Simulation summary

rhombohedral SnSbAsSe (space group R3m); r2SCAN+rVV10; enthalpy of formation: -0.1 eV/atom
orthorhombic TlAgUTe<sub>3</sub> (space group Cmcm); r2SCAN+rVV10; mean atoms-in-molecules (AIM) basin volume for Tl: 30.8 Å^3; mean atoms-in-molecules (AIM) basin volume for Ag: 21.6 Å^3; mean atoms-in-molecules (AIM) basin volume for U: 22.5 Å^3; mean atoms-in-molecules (AIM) basin volume for Te: 38.2 Å^3
monoclinic La<sub>6</sub>Sb<sub>2</sub>TeSe<sub>3</sub> (space group C2/m); r2SCAN+rVV10; mean atoms-in-molecules (AIM) basin volume for La: 24.1 Å^3; mean atoms-in-molecules (AIM) basin volume for Sb: 42.8 Å^3; mean atoms-in-molecules (AIM) basin volume for Te: 41.8 Å^3; mean atoms-in-molecules (AIM) basin volume for Se: 34.1 Å^3
tetragonal Fe<sub>3</sub>Co<sub>4</sub>Zn (space group P4/mmm); r2SCAN; Fermi-level DOS projected onto Fe 3d orbitals (per eV per Fe atom): 0.10; Fermi-level DOS projected onto Co 3d orbitals (per eV per Co atom): 0.92; Fermi-level DOS projected onto Zn 3d orbitals (per eV per Zn atom): 0.055
orthorhombic Nb<sub>2</sub>CoB<sub>2</sub> (space group Immm); r2SCAN; Nb 4d electron count per atom (filled states): 4.1; normalized first moment of the occupied Nb 4d projected density of states about E<sub>F</sub>: -2.78 eV; Co 3d electron count per atom (filled states): 7.7; normalized first moment of the occupied Co 3d projected density of states about E<sub>F</sub>: -2.26 eV; B 2p electron count per atom (filled states): 2.6; normalized first moment of the occupied B 2p projected density of states about E<sub>F</sub>: -3.72 eV
tetragonal ZrSe<sub>2</sub> (zirconium diselenide) (space group I4/m); r2SCAN+rVV10; calculated direct-gap volume deformation potential a<sub>V</sub>: 3.59 eV; bulk modulus: 37.5 GPa
orthorhombic Rb<sub>2</sub>VCl<sub>6</sub> (space group Immm); r2SCAN+U+rVV10; mean V spin magnetic moment including the spin polarization it induces: 1 μ_B
DyRuAsO (space group P4/nmm); r2SCAN; reflectance at a wavelength of 450 nm: 41 %; reflectance at a wavelength of 550 nm: 48 %; reflectance at a wavelength of 633 nm: 44 %; reflectance at a wavelength of 650 nm: 43 %
orthorhombic InCo2Nd (space group Pmma); r2SCAN; mean atoms-in-molecules (AIM) basin volume for Nd: 21.0 Å^3; mean atoms-in-molecules (AIM) basin volume for Co: 14.6 Å^3; mean atoms-in-molecules (AIM) basin volume for In: 27.1 Å^3
tetragonal CaScMgPt<sub>2</sub> (space group I-4m2); r2SCAN; plasma energy: 4.05 eV; Fermi velocity v<sub>F</sub> (rms): 5.84 ×10⁵ m/s; resistivity–mean free path product (ρλ): 18.6 ×10⁻¹⁶ Ω m²; lowest Drude plasma frequency: 3.53 eV; largest principal plasma frequency: 4.93 eV; best-axis ρλ: 12.8 ×10⁻¹⁶ Ω m²
Cs3Pb2Cl9 (space group P-3m1); r2SCAN+rVV10; Fermi-level density of states: 0.045 per eV per atom
orthorhombic Sr<sub>4</sub>TiRuO<sub>8</sub> (space group Cmmm); r2SCAN; stiffness matrix element C<sub>11</sub>: 221 GPa; stiffness matrix element C<sub>12</sub>: 84.3 GPa; stiffness matrix element C<sub>13</sub>: 84.8 GPa; stiffness matrix element C<sub>22</sub>: 255 GPa; stiffness matrix element C<sub>23</sub>: 84.2 GPa; stiffness matrix element C<sub>33</sub>: 222 GPa
rhombohedral Hf<sub>2</sub>PS (space group R3m); r2SCAN; phosphorus electric field gradient (V<sub>zz</sub>): 0.19 ×10²¹ V/m²; η<sub>Q</sub>(P): 0.00; sulfur electric field gradient (V<sub>zz</sub>): 0.97 ×10²¹ V/m²; η<sub>Q</sub>(S): 0.00; magnitude of the S quadrupole coupling constant: 1.63 MHz; highest S NQR frequency: 0.814 MHz
orthorhombic TaCo<sub>3</sub>Zn<sub>2</sub> (space group Cmmm); r2SCAN; Fermi-level DOS projected onto Ta 5d orbitals (per eV per Ta atom): 0.23; Fermi-level DOS projected onto Co 3d orbitals (per eV per Co atom): 0.36; Fermi-level DOS projected onto Zn 3d orbitals (per eV per Zn atom): 0.014
orthorhombic La<sub>3</sub>As<sub>2</sub>S (space group Immm); r2SCAN+rVV10; magnitude of the S quadrupole coupling constant: 0.699 MHz; highest S NQR frequency: 0.401 MHz
tetragonal VPd<sub>14</sub>Sn (space group P4/mmm); r2SCAN; absolute local spin moment on V including SOC: 1.67 μ_B; total spin magnetic moment with spin-orbit coupling: 1.23 μB per formula unit
triclinic Dy<sub>2</sub>Te<sub>5</sub>O<sub>13</sub> (space group P-1); r2SCAN+rVV10; mean atoms-in-molecules (AIM) basin volume for Dy: 13.1 Å^3; mean atoms-in-molecules (AIM) basin volume for Te: 17.7 Å^3; mean atoms-in-molecules (AIM) basin volume for O: 14.3 Å^3
tetragonal LaPdCuSb<sub>2</sub> (space group P4/nmm); HSE06; calculated band-gap energy (incl. SOC): 0.00 eV
triclinic MnPaPu<sub>2</sub>O<sub>8</sub> (space group P-1); r2SCAN; absolute local spin moment on Mn including SOC: 3.30 μ_B; absolute local spin moment on Pu including SOC: 3.41 μ_B; total spin magnetic moment with spin-orbit coupling: 11.70 μB per formula unit
orthorhombic EuCN<sub>2</sub> (europium carbodiimide) (space group Pnma); r2SCAN; electron m* (∥ b): 0.53 m₀; effective electron mass in the c direction: 0.67 m₀; a-axis electron effective mass: 1.3 m₀
monoclinic Zn<sub>4</sub>SiS<sub>6</sub> (space group Cc); r2SCAN + spin-orbit coupling; valence-band spin-splitting energy: 0.00 meV; conduction band spin-splitting energy: 0.00 meV
trigonal Mn<sub>2</sub>AsO<sub>6</sub> (space group P321); HSE06; calculated smallest valence-to-conduction band separation at the same k-point: 0.84 eV
monoclinic Tl<sub>4</sub>SnSe<sub>4</sub> (space group P2<sub>1</sub>/c); r2SCAN+rVV10; hole effective mass at 7° from [101]: 1.1 m₀; hole eff. mass (b direction): 1.2 m₀; m<sub>h</sub>* (25° from a): 1.4 m₀
rhombohedral CeTl2NaI6 (space group R3); r2SCAN+U; energy above the convex hull: 31 meV per atom; crystal density: 4.88 g/cm3
monoclinic Ag<sub>7</sub>In<sub>2</sub>Ga<sub>2</sub> (space group C2/m); r2SCAN; plasma energy: 5.94 eV; Fermi velocity v<sub>F</sub> (rms): 9.90 ×10⁵ m/s; resistivity–mean free path product (ρλ): 14.3 ×10⁻¹⁶ Ω m²; lowest Drude plasma frequency: 5.40 eV; largest principal plasma frequency: 6.72 eV; best-axis ρλ: 11.6 ×10⁻¹⁶ Ω m²
tetragonal NaNpMo<sub>2</sub>O<sub>8</sub> (space group I-4); r2SCAN+U; mean atoms-in-molecules (AIM) basin volume for Na: 8.4 Å^3; mean atoms-in-molecules (AIM) basin volume for Np: 17.8 Å^3; mean atoms-in-molecules (AIM) basin volume for Mo: 9.8 Å^3; mean atoms-in-molecules (AIM) basin volume for O: 14.4 Å^3
hexagonal LaRhAs (space group P6<sub>3</sub>/mmc); r2SCAN; As 4s electron count per atom (filled states): 1.5; normalized first moment of the occupied As 4s projected density of states about E<sub>F</sub>: -11.14 eV; As 4p electron count per atom (filled states): 3.6; normalized first moment of the occupied As 4p projected density of states about E<sub>F</sub>: -3.29 eV
MnP-type molybdenum monoarsenide (space group Pnma); r2SCAN; Re ε<sub>r</sub> at 633 nm wavelength: 3.3; imaginary relative permittivity (2nk) at 633 nm: 19
monoclinic C<sub>9</sub>H<sub>25</sub>IN<sub>3</sub>NaO (space group C2/m); r2SCAN+rVV10; C 2p electron count per atom (filled states): 3.0; carbon 2p band centre (filled states only, valence band top at zero): -5.28 eV; O 2p electron count per atom (filled states): 5.1; oxygen 2p band centre (filled states only, valence band top at zero): -5.01 eV; N 2p electron count per atom (filled states): 3.4; nitrogen 2p band centre (filled states only, valence band top at zero): -3.82 eV
triclinic Co<sub>2</sub>MnO<sub>6</sub> (space group P-1); r2SCAN+U+rVV10; in-plane electron effective mass: 5.0 m₀; m<sub>e</sub>* (DOS): 9.8 m₀; conduction-band effective DOS at 300 K: 7.7e+20 per cm³; ΔE to next CB (same spin): 0.19 eV; effective hole mass: 2.1 m₀; m<sub>h</sub>* (∥ layers): 2.6 m₀
monoclinic Cu<sub>4</sub>Au<sub>5</sub>Ga<sub>2</sub> (space group C2/m); r2SCAN; average Bader charge of Cu: 0.25 e; average Bader charge of Au: -0.43 e; average Bader charge of Ga: 0.57 e
orthorhombic Sc<sub>2</sub>Rh<sub>5</sub>Ge (space group Pbam); r2SCAN; unscreened Drude plasma frequency ħω_p: 3.18 eV; minimum unscreened plasma energy over polarizations: 2.69 eV; lowest bulk plasmon energy: 11.28 eV; absorptance averaged over the solar spectrum in the opaque limit: 43 %; fraction of daylight transmitted by a 10-nm-thick film: 17 %; spectral extent of optical hyperbolicity: 0.00 eV